compound; space group; case; theory; result
Ni2TiSi2O8; P2_1; element: Li; r2SCAN+U; "mean binding energy of Li in the voids 2.76 eV; mean voltage on filling with Li 2.76 V; swelling on filling with Li 2.5 %; energy above rivals once filled with Li 48 meV per atom"
NiTc2O8; P-3; element: Li; r2SCANh; "mean binding energy of Li in the voids 2.65 eV; mean voltage on filling with Li 2.65 V; swelling on filling with Li -11.2 %; Li atoms taken up per formula unit 1; calculated band gap once filled with Li 0.00 eV"